First-principles data

SrAgZn2F8 (I-4, #82) was studied in r2SCAN meta-GGA, where its absolute difference between majority- and minority-spin VBM energies equals 0.22 eV and its E_CBM(opposite spin) − E_CBM equals 4.01 eV.

Within r2SCAN+U, TlPuWO6 (Imma, #74) is found to have an absolute difference between majority- and minority-spin VBM energies of 0.34 eV and an E_CBM(opposite spin) − E_CBM of 0.63 eV.

Cs2Cu2CrS4 (P42/mcm) was studied in r2SCAN meta-GGA, where its absolute difference between majority- and minority-spin VBM energies equals 0.51 eV and its E_CBM(opposite spin) − E_CBM equals 0.70 eV.

BaCuTiS3 (Cmcm, #63) was studied in r2SCAN meta-GGA, where its absolute difference between majority- and minority-spin VBM energies equals 0.56 eV and its E_CBM(opposite spin) − E_CBM equals 0.33 eV.

NaTl2CrBr6 (P21/c, #14) was studied in r2SCAN+U+rVV10, where its absolute difference between majority- and minority-spin VBM energies equals 0.05 eV and its E_CBM(opposite spin) − E_CBM equals 1.55 eV.

Within r2SCAN+U, LiCoP3O9 (P212121, #19) is found to have an absolute difference between majority- and minority-spin VBM energies of 0.64 eV and an E_CBM(opposite spin) − E_CBM of 1.43 eV.

Within r2SCAN meta-GGA, Sr3La2PuN6 (C2/m, #12) is found to have an absolute difference between majority- and minority-spin VBM energies of 0.72 eV and an E_CBM(opposite spin) − E_CBM of 0.38 eV.

NaInPaBr6 (P-31c, #163) was studied in r2SCAN+rVV10, where its absolute difference between majority- and minority-spin VBM energies equals 0.87 eV and its E_CBM(opposite spin) − E_CBM equals 0.42 eV.

Ba2ThPuS6 (P21/c, #14) was studied in r2SCAN+rVV10, where its absolute difference between majority- and minority-spin VBM energies equals 0.38 eV and its E_CBM(opposite spin) − E_CBM equals 1.12 eV.

C13H9CuN3O3S2 (P-1, #2) was studied in r2SCAN+rVV10, where its absolute difference between majority- and minority-spin VBM energies equals 0.04 eV and its E_CBM(opposite spin) − E_CBM equals 0.45 eV.

Within r2SCAN+U, BaV2F7 (P21/c, #14) is found to have an absolute difference between majority- and minority-spin VBM energies of 4.91 eV and an E_CBM(opposite spin) − E_CBM of 2.07 eV.

Fe3Cr2Sb(PO4)6 (P1) was studied in r2SCAN+U, where its absolute difference between majority- and minority-spin VBM energies equals 0.43 eV and its E_CBM(opposite spin) − E_CBM equals 0.16 eV.

Within r2SCAN+U, Sr2NiSbO6 (I4/m) is found to have an absolute difference between majority- and minority-spin VBM energies of 0.23 eV and an E_CBM(opposite spin) − E_CBM of 1.35 eV.

Na3RhTi2S6 (C2/m, #12) was studied in r2SCAN meta-GGA, where its absolute difference between majority- and minority-spin VBM energies equals 1.46 eV and its E_CBM(opposite spin) − E_CBM equals 0.20 eV.

Within r2SCAN+rVV10, C14H16CuN8O10 (P-1, #2) is found to have an absolute difference between majority- and minority-spin VBM energies of 0.19 eV and an E_CBM(opposite spin) − E_CBM of 0.73 eV.

Within r2SCAN+U+rVV10, K2Co(CO3)2·4H2O (P21/c, #14) is found to have an absolute difference between majority- and minority-spin VBM energies of 0.11 eV and an E_CBM(opposite spin) − E_CBM of 1.00 eV.